Calculated properties

| formula | system | method | remark | result |
|---|---|---|---|---|
| interstitial O near the β-Ga2O3(-201)/a-Al2O3 interface | 3.1 Å into the amorphous Al2O3 from interface 1, bonded to 2 Al + 1 O at charge +2, bonded to 3 Al at charge -2 | HSE06 | one site in one model | net magnetic moment (spin only) in charge state 0 0.00 μ_B; closest-neighbor bond length of the O atom, to another O, charge state 0 1.452 Å; intrinsic atomic orbital charge, O atom, q = 0 -0.46 e |
| O at an interstitial site near the interface between the MoS2 monolayer and its amorphous SiO2 overlayer | 7.8 Å into the amorphous SiO2 from interface 2, bonded to 1 O + 1 Si at charge 0, bonded to 2 Si at charge -2 | HSE06+D3(BJ) | one site in one model | net magnetic moment (spin only) in charge state -1 1 μ_B; nearest-neighbor distance of the O atom, to Si, charge state -1 1.732 Å; intrinsic atomic orbital charge, O atom, q = -1 -0.58 e; Hirshfeld spin moment of the O atom carrying the most spin, charge state -1 0.58 μ_B |
| C vacancy with added 2 H near the interface of nitrided SiO2 on the polar faces of 4H-SiC | 3.8 Å into the 4H-SiC from interface 1, the Si face, (0001), of 4H-SiC against nitrided SiO2 | HSE06 | one site in one model | net magnetic moment (spin only) in charge state 0 0.00 μ_B |
| one hydrogen atom on suspended defect-free monolayer 1H-MoS2 | where it lands | RPBE-D3(0) on r²SCAN+rVV10 geometries | - | net spin magnetisation 1 μ_B |